Computed values

amorphous In-Ga-O with In:Ga = 1:5, O atom (bonded to 3 Ga; 3.65 Å from the defect) at an O vacancy holding one H (charge -1; as H on metal; the missing O was bonded to 3 Ga; nearest metals Ga at 1.7 Å, Ga at 1.8 Å, Ga at 2.2 Å, In at 3.2 Å and Ga at 3.4 Å) | LAK on r2SCAN geometries (remark: such values missed their lab check; a learned potential made the glass; metals trap two of the electrons, and in HSE06 such forms are almost never as stable as charge +1) | quadrupole coupling C_Q of ¹⁷O 4.78 MHz
amorphous In-Zn-O with In:Zn = 1:3, O atom (bonded to 4 Zn; 2.82 Å from the defect) at interstitial H (charge -1; as a hydroxyl; nearest metals Zn at 2.3 Å, Zn at 2.4 Å, Zn at 2.4 Å, In at 2.7 Å and Zn at 2.8 Å) | r²SCAN (remark: such values missed their lab check; a learned potential made the glass; it may ionize in a larger cell; metals trap two of the electrons, and in HSE06 such forms are almost never as stable as charge +1; includes a lasting rearrangement of the glass) | quadrupole coupling C_Q of ¹⁷O 1.13 MHz | field-gradient asymmetry η 0.56
amorphous In-Ga-O with In:Ga = 2:1, O atom (bonded to 3 In; 3.11 Å from the defect) at an O vacancy holding one H (charge -1; as H on metal; the missing O was bonded to 1 In and 2 Ga; nearest metals In at 1.7 Å, Ga at 1.9 Å, Ga at 2.4 Å, In at 3.2 Å and Ga at 3.4 Å) | r²SCAN (remark: such values missed their lab check; a learned potential made the glass; it may ionize in a larger cell; metals trap two of the electrons, and in HSE06 such forms are almost never as stable as charge +1) | quadrupole coupling C_Q of ¹⁷O 4.50 MHz | field-gradient asymmetry η 0.10
amorphous In-Ga oxide (In:Ga = 1:2), O atom (bonded to 1 In and 2 Ga; 2.32 Å from the defect) at interstitial H (charge -1; as a hydroxyl; nearest metals Ga at 2.4 Å, Ga at 2.6 Å, In at 2.6 Å, Ga at 2.7 Å and In at 3.0 Å) | HSE06 on r2SCAN geometries (remark: such values missed their lab check; a learned potential made the glass; metals trap two of the electrons, and in HSE06 such forms are almost never as stable as charge +1) | quadrupole coupling C_Q of ¹⁷O 5.27 MHz
amorphous multicomponent oxide with In, Ga and Zn cations in a mole ratio of 1:2:1, O atom (neighbours Ga at 1.86 Å (which has 5 O), Ga at 1.90 Å (4 O), Zn at 2.03 Å (5 O); 2.73 Å from the defect) at interstitial H (charge -1; as H on metal; nearest metals Ga at 1.6 Å, Ga at 1.8 Å, Ga at 2.8 Å, In at 3.0 Å and Ga at 3.2 Å) | r²SCAN (remark: such values missed their lab check; a learned potential made the glass; usually not the lowest form at this charge) | quadrupole coupling C_Q of ¹⁷O 4.59 MHz | field-gradient asymmetry η 0.19
amorphous Ga-Zn-O with Ga:Zn = 1:1, O atom (bonded to 3 Ga; 3.56 Å from the defect) at an O vacancy holding one H (charge -1; as H on metal; the missing O was bonded to 2 Ga and 1 Zn; nearest metals Zn at 1.7 Å, Ga at 1.7 Å, Ga at 2.1 Å, Zn at 3.4 Å and Ga at 3.5 Å) | HSE06 on r2SCAN geometries (remark: such values missed their lab check; a learned potential made the glass; metals trap two of the electrons) | quadrupole coupling C_Q of ¹⁷O 4.74 MHz
amorphous In2O3, O atom (neighbours In at 2.07 Å (which has 5 O), In at 2.19 Å (5 O), In at 2.24 Å (5 O), In at 2.46 Å (6 O); 2.88 Å from the defect) at an O vacancy holding one H (charge +1; as H on metal; the missing O was bonded to 4 In; nearest metals In at 2.2 Å, In at 2.3 Å, In at 2.3 Å, In at 2.6 Å and In at 3.9 Å) | LAK on r2SCAN geometries (remark: such values missed their lab check; a learned potential made the glass) | quadrupole coupling C_Q of ¹⁷O 2.02 MHz | field-gradient asymmetry η 0.10
amorphous In-Ga-O with In:Ga = 3:1, O atom (bonded to 3 In at 2.09 to 2.15 Å), quenched structure 5, no defects | r²SCAN (remark: such values missed their lab check; a learned potential made the glass) | quadrupole coupling C_Q of ¹⁷O 4.85 MHz | field-gradient asymmetry η 0.36
amorphous In-Zn oxide (In:Zn = 2:1), O atom (bonded to 3 In and 1 Zn; 3.62 Å from the defect) at an O vacancy holding two H (charge 0; as two H on metals; the missing O was bonded to 4 In; nearest metals In at 1.7 Å, In at 2.4 Å, In at 2.4 Å, In at 2.8 Å and Zn at 3.7 Å) | r²SCAN (remark: such values missed their lab check; a learned potential made the glass; includes a lasting rearrangement of the glass) | quadrupole coupling C_Q of ¹⁷O -2.09 MHz | field-gradient asymmetry η 0.82
amorphous In-Ga-O with In:Ga = 1:1, O atom (neighbours Ga at 1.84 Å (which has 4 O), In at 2.09 Å (4 O), In at 2.15 Å (6 O); 3.58 Å from the defect) at an O vacancy holding one H (charge -1; as H on metal; the missing O was bonded to 4 In; nearest metals In at 2.0 Å, In at 2.1 Å, In at 2.3 Å, In at 2.4 Å and In at 3.8 Å) | HSE06 on r2SCAN geometries (remark: such values missed their lab check; a learned potential made the glass; it may ionize in a larger cell; metals trap two of the electrons, and in HSE06 such forms are almost never as stable as charge +1) | quadrupole coupling C_Q of ¹⁷O 4.45 MHz | field-gradient asymmetry η 0.40
amorphous multicomponent oxide with In, Ga and Zn cations in a mole ratio of 2:3:1, O atom (bonded to 3 In and 1 Zn at 2.03 to 2.34 Å), quenched structure 7, no defects | HSE06 on r2SCAN geometries (remark: such values missed their lab check; a learned potential made the glass) | quadrupole coupling C_Q of ¹⁷O 3.39 MHz
amorphous multicomponent oxide with In, Ga and Zn cations in a mole ratio of 1:1:4, O atom (bonded to 1 In and 3 Zn; 3.78 Å from the defect) at an O vacancy (charge +2; the missing O was bonded to 1 In, 1 Ga and 2 Zn; nearest metals Zn at 2.1 Å, Zn at 2.3 Å, Ga at 2.3 Å, In at 2.6 Å and Ga at 2.9 Å) | HSE06 on r2SCAN geometries (remark: such values missed their lab check; a learned potential made the glass) | quadrupole coupling C_Q of ¹⁷O 3.62 MHz
amorphous In-Ga-Zn oxide (In:Ga:Zn = 1:4:1), O atom (bonded to 1 In, 1 Ga and 1 Zn; 3.26 Å from the defect) at an O vacancy holding two H (charge +2; as one H on metal and a hydroxyl; the missing O was bonded to 1 In, 1 Ga and 1 Zn; nearest metals Ga at 2.1 Å, Zn at 2.2 Å, In at 2.7 Å, Ga at 2.8 Å and Zn at 3.1 Å) | r²SCAN (remark: such values missed their lab check; a learned potential made the glass) | quadrupole coupling C_Q of ¹⁷O 5.03 MHz | field-gradient asymmetry η 0.20
amorphous In-Zn-O with In:Zn = 1:5, O atom (bonded to 2 In and 2 Zn at 1.97 to 2.22 Å), quenched structure 3, no defects | HSE06 on r2SCAN geometries (remark: such values missed their lab check; a learned potential made the glass) | quadrupole coupling C_Q of ¹⁷O 3.36 MHz
amorphous multicomponent oxide with In, Ga and Zn cations in a mole ratio of 3:1:2, O atom (neighbours Ga at 1.87 Å (which has 4 O), In at 2.10 Å (5 O), In at 2.21 Å (6 O); 2.52 Å from the defect) at an O vacancy with one H 2.8 Å away (charge -1; as H on metal; the missing O was bonded to 2 In, 1 Ga and 1 Zn; the metals nearest to the vacant site are In at 1.5 Å, In at 2.1 Å, Zn at 2.2 Å, Ga at 2.2 Å and Ga at 3.4 Å) | r²SCAN (remark: such values missed their lab check; a learned potential made the glass; metals trap two of the electrons, and in HSE06 such forms are almost never as stable as charge +1) | quadrupole coupling C_Q of ¹⁷O 4.80 MHz | field-gradient asymmetry η 0.50
amorphous multicomponent oxide with In, Ga and Zn cations in a mole ratio of 3:2:1, O atom (neighbours In at 2.06 Å (which has 5 O), In at 2.07 Å (5 O), In at 2.08 Å (6 O); 2.41 Å from the defect) at an O vacancy (charge +2; the missing O was bonded to 4 In; nearest metals In at 2.4 Å, In at 2.4 Å, In at 2.6 Å, In at 2.7 Å and Ga at 3.3 Å) | r²SCAN (remark: such values missed their lab check; a learned potential made the glass; includes a lasting rearrangement of the glass) | quadrupole coupling C_Q of ¹⁷O 4.28 MHz | field-gradient asymmetry η 0.48
amorphous In-Ga-Zn oxide (In:Ga:Zn = 5:1:6), O atom (bonded to 3 In and 1 Zn; 2.90 Å from the defect) at interstitial H (charge -1; as a hydroxyl; nearest metals Zn at 2.3 Å, Zn at 2.6 Å, In at 2.7 Å, In at 2.9 Å and In at 2.9 Å) | LAK on r2SCAN geometries (remark: such values missed their lab check; a learned potential made the glass; it may ionize in a larger cell; metals trap two of the electrons, and in HSE06 such forms are almost never as stable as charge +1; includes a lasting rearrangement of the glass) | quadrupole coupling C_Q of ¹⁷O 3.18 MHz
amorphous In-Ga-Zn oxide (In:Ga:Zn = 1:3:2), O atom (bonded to 2 Ga and 1 Zn; 2.71 Å from the defect) at interstitial H (charge -1; as H on metal; nearest metals Ga at 1.8 Å, In at 1.9 Å, Ga at 3.1 Å, Ga at 3.3 Å and Ga at 3.3 Å) | r²SCAN (remark: such values missed their lab check; a learned potential made the glass; usually not the lowest form at this charge; includes a lasting rearrangement of the glass; the sign means little, as η is near 1) | quadrupole coupling C_Q of ¹⁷O 3.90 MHz | field-gradient asymmetry η 0.99
amorphous multicomponent oxide with In, Ga and Zn cations in a mole ratio of 2:1:2, O atom (bonded to 3 In and 1 Ga; 3.98 Å from the defect) at an O vacancy (charge +2; the missing O was bonded to 1 In, 1 Ga and 1 Zn; nearest metals Ga at 1.9 Å, Zn at 2.0 Å, In at 2.6 Å, Ga at 3.3 Å and Ga at 3.3 Å) | LAK on r2SCAN geometries (remark: such values missed their lab check; a learned potential made the glass; includes a lasting rearrangement of the glass) | quadrupole coupling C_Q of ¹⁷O -2.50 MHz
amorphous In-Zn oxide (In:Zn = 1:1), O atom (neighbours Zn at 1.93 Å (which has 4 O), Zn at 1.94 Å (3 O), Zn at 2.15 Å (4 O), In at 2.22 Å (5 O); 2.66 Å from the defect) at an O vacancy holding one H (charge +1; as H on metal; the missing O was bonded to 1 In and 3 Zn; nearest metals In at 1.8 Å, Zn at 2.1 Å, Zn at 2.3 Å, Zn at 3.1 Å and Zn at 3.3 Å) | HSE06 on r2SCAN geometries (remark: such values missed their lab check; a learned potential made the glass; includes a lasting rearrangement of the glass) | quadrupole coupling C_Q of ¹⁷O -3.64 MHz | field-gradient asymmetry η 0.56
Ga2O3 (amorphous), O atom (bonded to 3 Ga; 2.78 Å from the defect) at an O vacancy (charge 0; the missing O was bonded to 3 Ga; nearest metals Ga at 1.4 Å, Ga at 1.7 Å, Ga at 2.3 Å, Ga at 3.3 Å and Ga at 3.4 Å) | HSE06 on r2SCAN geometries (remark: such values missed their lab check; a learned potential made the glass; includes a lasting rearrangement of the glass) | quadrupole coupling C_Q of ¹⁷O 5.57 MHz
amorphous Ga-Zn-O with Ga:Zn = 5:1, O atom (bonded to 3 Ga; 2.78 Å from the defect) at interstitial H (charge -1; as a hydroxyl; nearest metals Ga at 2.4 Å, Ga at 2.5 Å, Ga at 2.5 Å, Ga at 2.7 Å and Ga at 2.9 Å) | r²SCAN (remark: such values missed their lab check; a learned potential made the glass; metals trap two of the electrons; includes a lasting rearrangement of the glass) | quadrupole coupling C_Q of ¹⁷O 5.69 MHz | field-gradient asymmetry η 0.25
amorphous In-Zn oxide (In:Zn = 1:2), O atom (bonded to 3 In and 1 Zn; 3.00 Å from the defect) at an O vacancy holding two H (charge 0; as two H on metals; the missing O was bonded to 1 In and 3 Zn; nearest metals Zn at 1.8 Å, In at 1.8 Å, Zn at 2.2 Å, Zn at 2.7 Å and In at 3.2 Å) | HSE06 on r2SCAN geometries (remark: such values missed their lab check; a learned potential made the glass) | quadrupole coupling C_Q of ¹⁷O 2.11 MHz
amorphous In-Ga-Zn oxide (In:Ga:Zn = 5:1:3), O atom (bonded to 4 In at 2.09 to 2.29 Å) (the higher in coupling of 2 such), defect-free, quenched sample 6 | HSE06 on r2SCAN geometries (remark: such values missed their lab check; a learned potential made the glass) | quadrupole coupling C_Q of ¹⁷O 2.44 MHz
amorphous Ga-Zn-O with Ga:Zn = 2:1, O atom (bonded to 1 Ga and 2 Zn; 2.66 Å from the defect) at an O vacancy with one H 3.5 Å away (charge -1; as H on metal; the missing O was bonded to 2 Ga and 1 Zn; the metals nearest to the vacant site are Ga at 1.3 Å, Ga at 1.8 Å, Zn at 2.1 Å, Ga at 3.2 Å and Ga at 3.5 Å) | r²SCAN (remark: such values missed their lab check; a learned potential made the glass; metals trap two of the electrons) | quadrupole coupling C_Q of ¹⁷O -5.42 MHz | field-gradient asymmetry η 0.81
amorphous multicomponent oxide with In, Ga and Zn cations in a mole ratio of 2:1:3, O atom (bonded to 3 In and 1 Zn at 2.00 to 2.59 Å), quenched structure 6, no defects | HSE06 on r2SCAN geometries (remark: such values missed their lab check; a learned potential made the glass; the sign means little, as η is near 1) | quadrupole coupling C_Q of ¹⁷O 3.19 MHz
amorphous multicomponent oxide with In, Ga and Zn cations in a mole ratio of 4:1:1, O atom (of a hydroxyl; neighbours Ga at 1.92 Å (which has 5 O), In at 2.08 Å (5 O); H at 0.980 Å; 0.98 Å from the defect) at interstitial H (charge +1; as a hydroxyl; nearest metals Zn at 2.3 Å, Ga at 2.5 Å, In at 2.6 Å, In at 3.4 Å and In at 3.4 Å) | HSE06 on r2SCAN geometries (remark: such values missed their lab check; a learned potential made the glass; includes a lasting rearrangement of the glass; the sign means little, as η is near 1) | quadrupole coupling C_Q of ¹⁷O -6.00 MHz | field-gradient asymmetry η 0.90
amorphous Ga-Zn-O with Ga:Zn = 1:2, O atom (bonded to 4 Zn; 3.03 Å from the defect) at interstitial H (charge -1; as H on metal; nearest metals Zn at 1.7 Å, Ga at 1.7 Å, Zn at 2.7 Å, Zn at 3.0 Å and Zn at 3.1 Å) | r²SCAN (remark: such values missed their lab check; a learned potential made the glass; usually not the lowest form at this charge) | quadrupole coupling C_Q of ¹⁷O 4.47 MHz | field-gradient asymmetry η 0.11
amorphous InGaZnO4, O atom (bonded to 2 In and 1 Zn; 2.95 Å from the defect) at an O vacancy with one H 2.3 Å away (charge +1; as H on metal; the missing O was bonded to 1 In, 1 Ga and 2 Zn; the metals nearest to the vacant site are Ga at 2.0 Å, Zn at 2.2 Å, Zn at 2.4 Å, In at 3.0 Å and Ga at 3.1 Å) | HSE06 on r2SCAN geometries (remark: such values missed their lab check; a learned potential made the glass) | quadrupole coupling C_Q of ¹⁷O 5.53 MHz
amorphous multicomponent oxide with In, Ga and Zn cations in a mole ratio of 1:3:6, O atom (bonded to 1 Ga and 3 Zn at 1.91 to 2.07 Å), quenched structure 5, no defects | r²SCAN (remark: such values missed their lab check; a learned potential made the glass) | quadrupole coupling C_Q of ¹⁷O -1.94 MHz | field-gradient asymmetry η 0.46